* Y$_{6}$PtP$_{2}$S$_{3}$ (space group C2/m): r²SCAN average atomic basin volume of yttrium from Bader analysis 15.1 Å^3, average atomic basin volume of platinum from Bader analysis 33.4 Å^3, average atomic basin volume of phosphorus from Bader analysis 30.0 Å^3, average atomic basin volume of sulfur from Bader analysis 28.2 Å^3
* Rb$_{4}$InI$_{5}$ (space group I4): r2SCAN+rVV10 average atomic basin volume of rubidium from Bader analysis 30.5 Å^3, average atomic basin volume of indium from Bader analysis 35.5 Å^3, average atomic basin volume of iodine from Bader analysis 61.5 Å^3
* C6H2ClN3O6 (space group P21/c): r2SCAN+rVV10 average atomic basin volume of carbon from Bader analysis 9.3 Å^3, average atomic basin volume of hydrogen from Bader analysis 4.5 Å^3, average atomic basin volume of oxygen from Bader analysis 16.1 Å^3, average atomic basin volume of nitrogen from Bader analysis 6.8 Å^3, average atomic basin volume of chlorine from Bader analysis 27.3 Å^3
* Tl$_{2}$AgCrI$_{6}$ (space group R3): r2SCAN+U+rVV10 average atomic basin volume of thallium from Bader analysis 32.6 Å^3, average atomic basin volume of silver from Bader analysis 24.5 Å^3, average atomic basin volume of chromium from Bader analysis 11.8 Å^3, average atomic basin volume of iodine from Bader analysis 42.8 Å^3
* Hg$_{3}$(PO$_{4}$)Cl (space group P2$_{1}$3): r²SCAN average atomic basin volume of mercury from Bader analysis 20.4 Å^3, average atomic basin volume of phosphorus from Bader analysis 2.9 Å^3, average atomic basin volume of oxygen from Bader analysis 14.0 Å^3, average atomic basin volume of chlorine from Bader analysis 25.1 Å^3
* LuTiGe (space group P4/nmm): r²SCAN average atomic basin volume of lutetium from Bader analysis 16.4 Å^3, average atomic basin volume of titanium from Bader analysis 14.2 Å^3, average atomic basin volume of germanium from Bader analysis 29.1 Å^3
* SrPdGa (space group P2$_{1}$/c): r²SCAN average atomic basin volume of strontium from Bader analysis 20.1 Å^3, average atomic basin volume of palladium from Bader analysis 27.7 Å^3, average atomic basin volume of gallium from Bader analysis 23.5 Å^3
* CuZnP4O12 (space group C2/c): r2SCAN+U average atomic basin volume of copper from Bader analysis 8.8 Å^3, average atomic basin volume of zinc from Bader analysis 8.8 Å^3, average atomic basin volume of phosphorus from Bader analysis 2.8 Å^3, average atomic basin volume of oxygen from Bader analysis 15.1 Å^3
* HgNpSnBr6 (space group P312): r2SCAN+rVV10 average atomic basin volume of mercury from Bader analysis 41.8 Å^3, average atomic basin volume of neptunium from Bader analysis 19.9 Å^3, average atomic basin volume of tin from Bader analysis 23.6 Å^3, average atomic basin volume of bromine from Bader analysis 41.0 Å^3
* La$_{2}$NiGa (space group P2$_{1}$/m): r²SCAN average atomic basin volume of lanthanum from Bader analysis 26.2 Å^3, average atomic basin volume of nickel from Bader analysis 21.9 Å^3, average atomic basin volume of gallium from Bader analysis 25.6 Å^3
* Ba$_{3}$SrSb$_{2}$O$_{9}$ (space group P$\bar{3}$m1): r²SCAN average atomic basin volume of barium from Bader analysis 23.4 Å^3, average atomic basin volume of strontium from Bader analysis 14.5 Å^3, average atomic basin volume of antimony from Bader analysis 9.1 Å^3, average atomic basin volume of oxygen from Bader analysis 14.1 Å^3
* Sr$_{3}$LaMn$_{2}$W$_{2}$O$_{12}$ (space group P2$_{1}$): r2SCAN+U average atomic basin volume of strontium from Bader analysis 16.0 Å^3, average atomic basin volume of lanthanum from Bader analysis 17.9 Å^3, average atomic basin volume of manganese from Bader analysis 9.5 Å^3, average atomic basin volume of tungsten from Bader analysis 9.0 Å^3, average atomic basin volume of oxygen from Bader analysis 13.2 Å^3
* La2Ag2Au3 (space group Cmcm): r²SCAN average atomic basin volume of lanthanum from Bader analysis 22.7 Å^3, average atomic basin volume of silver from Bader analysis 20.8 Å^3, average atomic basin volume of gold from Bader analysis 26.5 Å^3
* BaAu$_{4}$Sn$_{12}$ (space group Im$\bar{3}$): r²SCAN average atomic basin volume of barium from Bader analysis 28.4 Å^3, average atomic basin volume of gold from Bader analysis 26.3 Å^3, average atomic basin volume of tin from Bader analysis 26.5 Å^3
* Sc$_{6}$C$_{2}$AsSe$_{3}$ (space group C2/m): r²SCAN average atomic basin volume of scandium from Bader analysis 10.5 Å^3, average atomic basin volume of carbon from Bader analysis 19.8 Å^3, average atomic basin volume of arsenic from Bader analysis 27.2 Å^3, average atomic basin volume of selenium from Bader analysis 27.8 Å^3
* Sc6MnGa5 (space group Immm): r²SCAN average atomic basin volume of scandium from Bader analysis 12.3 Å^3, average atomic basin volume of manganese from Bader analysis 22.3 Å^3, average atomic basin volume of gallium from Bader analysis 25.8 Å^3
* FeNiAl$_{12}$ (space group Amm2): r²SCAN average atomic basin volume of iron from Bader analysis 30.6 Å^3, average atomic basin volume of nickel from Bader analysis 27.1 Å^3, average atomic basin volume of aluminum from Bader analysis 12.4 Å^3
* monoclinic MgWO$_{4}$: r²SCAN average atomic basin volume of magnesium from Bader analysis 4.7 Å^3, average atomic basin volume of tungsten from Bader analysis 8.8 Å^3, average atomic basin volume of oxygen from Bader analysis 13.0 Å^3
* ZrTi$_{2}$Pt$_{9}$ (space group P4/mmm): r²SCAN average atomic basin volume of zirconium from Bader analysis 11.3 Å^3, average atomic basin volume of titanium from Bader analysis 8.9 Å^3, average atomic basin volume of platinum from Bader analysis 17.4 Å^3
* NiIn3 (space group Pnma): r²SCAN average atomic basin volume of nickel from Bader analysis 15.6 Å^3, average atomic basin volume of indium from Bader analysis 21.4 Å^3
* Sc2NiAl (space group P4/mmm): r²SCAN average atomic basin volume of scandium from Bader analysis 11.6 Å^3, average atomic basin volume of nickel from Bader analysis 21.6 Å^3, average atomic basin volume of aluminum from Bader analysis 25.1 Å^3
* CePu$_{2}$O$_{4}$ (space group Fd$\bar{3}$m): r2SCAN+U average atomic basin volume of cerium from Bader analysis 24.6 Å^3, average atomic basin volume of plutonium from Bader analysis 19.2 Å^3, average atomic basin volume of oxygen from Bader analysis 15.8 Å^3
* Ag$_{2}$SO$_{4}$ (space group I$\bar{4}$2m): r²SCAN average atomic basin volume of silver from Bader analysis 19.7 Å^3, average atomic basin volume of sulfur from Bader analysis 3.5 Å^3, average atomic basin volume of oxygen from Bader analysis 14.9 Å^3
* Sc2ZrCu4Ge4 (space group Immm): r²SCAN average atomic basin volume of scandium from Bader analysis 11.1 Å^3, average atomic basin volume of zirconium from Bader analysis 15.4 Å^3, average atomic basin volume of copper from Bader analysis 13.7 Å^3, average atomic basin volume of germanium from Bader analysis 20.0 Å^3
* C$_{10}$H$_{16}$ClN (space group P2$_{1}$): r2SCAN+rVV10 average atomic basin volume of carbon from Bader analysis 10.6 Å^3, average atomic basin volume of hydrogen from Bader analysis 6.4 Å^3, average atomic basin volume of nitrogen from Bader analysis 10.7 Å^3, average atomic basin volume of chlorine from Bader analysis 35.3 Å^3
* full-Heusler Ni$_{2}$HfSn: r²SCAN average atomic basin volume of nickel from Bader analysis 14.2 Å^3, average atomic basin volume of hafnium from Bader analysis 13.3 Å^3, average atomic basin volume of tin from Bader analysis 18.6 Å^3
* Sr$_{2}$In$_{2}$Ga (space group C2/m): r²SCAN average atomic basin volume of strontium from Bader analysis 22.2 Å^3, average atomic basin volume of indium from Bader analysis 38.9 Å^3, average atomic basin volume of gallium from Bader analysis 29.3 Å^3
* Rb$_{3}$MgI$_{5}$ (space group I4/mcm): r2SCAN+rVV10 average atomic basin volume of rubidium from Bader analysis 30.2 Å^3, average atomic basin volume of magnesium from Bader analysis 6.9 Å^3, average atomic basin volume of iodine from Bader analysis 57.1 Å^3
* CaNi$_{2}$Zn$_{9}$ (space group I4$_{1}$/amd): r²SCAN average atomic basin volume of calcium from Bader analysis 14.1 Å^3, average atomic basin volume of nickel from Bader analysis 14.2 Å^3, average atomic basin volume of zinc from Bader analysis 14.9 Å^3
* Mg$_{2}$NbIr (space group F$\bar{4}$3m): r²SCAN average atomic basin volume of magnesium from Bader analysis 5.5 Å^3, average atomic basin volume of niobium from Bader analysis 18.2 Å^3, average atomic basin volume of iridium from Bader analysis 36.1 Å^3
* La2Pt3GaSn4 (space group P-4m2): r²SCAN average atomic basin volume of lanthanum from Bader analysis 23.4 Å^3, average atomic basin volume of platinum from Bader analysis 26.5 Å^3, average atomic basin volume of gallium from Bader analysis 19.4 Å^3, average atomic basin volume of tin from Bader analysis 21.0 Å^3
* Cs$_{6}$Fe$_{2}$O$_{5}$ (space group Cm): r2SCAN+U+rVV10 average atomic basin volume of cesium from Bader analysis 33.8 Å^3, average atomic basin volume of iron from Bader analysis 17.2 Å^3, average atomic basin volume of oxygen from Bader analysis 17.8 Å^3